[PBE] tetragonal BaTiO3 (P4mm), +2.4% uniaxial strain along [110], other dimensions held: calculated energy band gap = 1.80 eV [experimental value: BaTiO3 (P4mm): band gap 3.2 eV (undoped)]
[MACE-MPA-0 (machine-learned potential)] WVO4 (P-421m) (remark: doubtful: it relaxed to a cell whose proportions differ from the given one's by over 8%): stiffness matrix element C44 = 75.05 GPa, polycrystalline Poisson's ratio ν (Hill average) = 0.321, longitudinal wave speed cL in a polycrystal = 6.279 km s⁻¹, shear sound speed (polycrystalline) = 3.224 km s⁻¹, elastic-constant Debye temperature TD = 475.8 K